Simulation summary

In(NH3)2HF2 in C2/m, #12 | HSE06+D3 | calculated bandgap 4.90 eV
As2SeS2 in P2_1, #4 | r2SCAN+D4 | net magnetization 0.00 μB per atom